Compound  Symmetry  Theory  Remark  Result
Ba4N2ICl  R-3m  r2SCAN + spin-orbit coupling  -  valence spin splitting 0.00 meV; valence spin splitting coefficient α 0.00 eV Å; conduction spin splitting 0.00 meV; conduction spin splitting coefficient α 0.00 eV Å
BaCo2(PO4)2·H2O  C2  r2SCAN+U  -  electron density of states mass 30 m_e; effective density of conduction states at 300 K 4.2e+21 per cm³; distance to the next conduction band of its spin 0.04 eV; hole mass 26 m_e; hole density of states mass 19 m_e; effective density of valence states at 300 K 2.1e+21 per cm³
CdThF₆  Fm3̄m  DFT (r2SCAN)  -  energy above hull 111 meV/atom; cohesive energy 5.13 eV/atom; density 4.30 g/cm³; formation energy with spin-orbit coupling -3.598 eV/atom
Sc2CuIn3  Pmm2  DFT (r2SCAN)  metallic, and in good metals electrons carry most of the heat  bulk over shear modulus 1.92; longitudinal sound speed 4.47 km/s; transverse sound speed 2.48 km/s; mean sound speed 2.76 km/s; Debye temperature 298 K; minimum lattice thermal conductivity 0.69 W/(m K)
Ag₂Te₂S  C2/m  r2SCAN+rVV10  -  states at the Fermi level 0.38 per eV per atom
AgIn₂SbTe₂  Cmc2₁  r2SCAN+rVV10  -  field gradient Vzz (Sb) -30.5 ×10²¹ V/m²; field gradient's asymmetry (Sb) 0.29; quadrupole coupling size (Sb) 401 MHz; highest NQR line (Sb) 118 MHz; field gradient Vzz (Te) -19.5 ×10²¹ V/m²; field gradient's asymmetry (Te) 0.23
Y2Ir3PdGa4  P-4m2  DFT (r2SCAN)  -  permittivity at 633 nm (ε1) -1.0; permittivity at 633 nm (ε2) 17
CsMnP2S7  C2  r2SCAN+rVV10  -  states at the Fermi level per eV per atom of its element (Mn 3d) 0.34; states at the Fermi level per eV per atom of its element (P 3p) 0.012; states at the Fermi level per eV per atom of its element (S 3p) 0.10
LaMoPO  P4/nmm  DFT (r2SCAN)  -  nearest neighbours (La–O) 2.35 Å; nearest neighbours (Mo–P) 2.51 Å
NaLuS₂  R3̄m  DFT (r2SCAN)  -  bulk modulus 52 GPa
V₂Pd₉In  P4/mmm  DFT (r2SCAN)  -  field gradient Vzz (V) -2.07 ×10²¹ V/m²; field gradient's asymmetry (V) 0.00; quadrupole coupling size (V) 2.61 MHz; highest NQR line (V) 0.559 MHz; field gradient Vzz (In) 2.21 ×10²¹ V/m²; field gradient's asymmetry (In) 0.00
Sr₂Ca₃Ag₂  C2/m  DFT (r2SCAN)  -  nearest neighbours (Ca–Ag) 3.13 Å; nearest neighbours (Sr–Ag) 3.33 Å
SeF  P1  r2SCAN+rVV10 shifted to the HSE06 gap  -  refractive index at 589 nm (at 28° from c) 2.07; refractive index at 589 nm (at 23° from b) 2.30; refractive index at 589 nm (nearly perpendicular to the bc plane) 2.73
Y₆GeSe₄  Cmcm  hybrid DFT (HSE06)  -  computed band gap 0.00 eV
ScPtGaSi  Cmc2₁  DFT (r2SCAN)  -  volume 16.1 Å³/atom
CaIrPdSn₂  P4/nmm  DFT (r2SCAN)  -  mean Bader charge (Ca) 1.47 e; mean Bader charge (Ir) -1.53 e; mean Bader charge (Pd) -0.78 e; mean Bader charge (Sn) 0.42 e
Ba2Pd6BiAs  R-3m  DFT (r2SCAN)  -  unscreened plasma energy of free electrons 2.72 eV; least unscreened plasma energy over polarisations 2.19 eV; lowest plasmon 9.42 eV; sunlight absorbed by an opaque piece 51 %; daylight through a 10 nm film 30 %; width of hyperbolic range 0.00 eV
Ba₂Mg₄InGe₃  P4̄m2  DFT (r2SCAN)  -  density 4.55 g/cm³
ScNiRhIn  F4̄3m  DFT (r2SCAN)  -  interband ε2 (3 eV) 14; interband ε2 (5 eV) 7.8
Co5Pt  Amm2  r2SCAN + spin-orbit coupling  -  magnetic anisotropy constant 4.01 MJ/m³; magnetic anisotropy energy 0.35 meV per magnetic atom; magnetic anisotropy field 6.3 T; magnetic hardness parameter 1.40; bound on the energy product 514 kJ/m³; spin magnetisation 1.61 T
Hf₄Ge₂CN  P3̄m1  DFT (r2SCAN)  -  width of hyperbolic range 0.00 eV; mean interband ε2 from 800 to 2500 nm 28
Ca₁₃Sc₆F₄₃  R3  hybrid DFT (HSE06)  -  computed band gap 0.46 eV
Zr₄VNi₄P₄  I4/m  DFT (r2SCAN)  -  field gradient Vzz (P) 2.53 ×10²¹ V/m²; field gradient's asymmetry (P) 0.45
V₄GaC₂S  P6̄m2  DFT (r2SCAN)  -  interband ε2 (0.5 eV) 78; interband ε2 (0.75 eV) 51; interband ε2 (1 eV) 48; interband ε2 (1.25 eV) 29; interband ε2 (1.5 eV) 22; interband ε2 (2 eV) 18
Ca2Rh4IrB4  Fmmm  DFT (r2SCAN)  -  interband ε2 (3 eV) 12; interband ε2 (5 eV) 7.1
La₆CoIrIn₂  I4/mmm  DFT (r2SCAN)  -  plasma frequency 3.08 eV; rms Fermi velocity 3.46 ×10⁵ m/s; resistivity times mean free path 19.7 ×10⁻¹⁶ Ω m²; lowest plasma frequency 2.71 eV; highest plasma frequency 3.24 eV; resistivity times mean free path along best axis 18.0 ×10⁻¹⁶ Ω m²
MgZnIn  P6₃/mmc  DFT (r2SCAN)  -  unscreened plasma energy of free electrons 7.26 eV; least unscreened plasma energy over polarisations 5.67 eV; lowest plasmon 11.62 eV; plasmonic quality −ε1/ε2 at 633 nm 1.7; sunlight absorbed by an opaque piece 15 %; daylight through a 10 nm film 15 %
SrYOsO₆  P3̄1c  hybrid DFT (HSE06)  -  sizes of the largest moments within atomic spheres (Os) 0.44 μB
KYGeSe4  P21  r2SCAN+rVV10  -  distance to the next valence band 0.03 eV
Ta5Rh4Pt  P4/mmm  DFT (r2SCAN)  -  energy of formation -0.54 eV/atom
MgCr2Pd8  C2/m  DFT (r2SCAN)  metallic, and in good metals electrons carry most of the heat  bulk over shear modulus 2.55; longitudinal sound speed 4.87 km/s; transverse sound speed 2.47 km/s; mean sound speed 2.77 km/s; Debye temperature 335 K; minimum lattice thermal conductivity 0.90 W/(m K)
In₂SnBi  Pmmn  r2SCAN+rVV10  -  energy of formation 0.01 eV/atom